DFT results

Bi₄O₅Te (C2/m)
functional: r2SCAN+rVV10
magnetic moment: 0.0 Bohr magnetons per atom

Sr7V2O11 (I4/mmm)
functional: r2SCAN+U
ρ: 5.10 g/cm³
decomposition energy (negative if stable): 29 meV atom⁻¹
electronic density of states at the Fermi level N(EF): 0.11 per eV per atom

CsCrF₄ (P6̄2m)
functional: GGA-PBE
ρ: 3.98 g/cm³
decomposition energy (negative if stable): -23 meV atom⁻¹
cohesive energy: 4.35 eV atom⁻¹

CsCaSb (P4/nmm)
functional: r2SCANh
calculated smallest direct band-gap energy Eg,dir: 2.70 eV
ρ: 3.74 g/cm³
decomposition energy (negative if stable): -120 meV atom⁻¹